DFT-LDA run on B6 Nb2 Ti1 V2 (Cmmm, no. 65) finished: electronic density of states near the Fermi level (within about 0.4 eV) = 0.269 states/eV per atom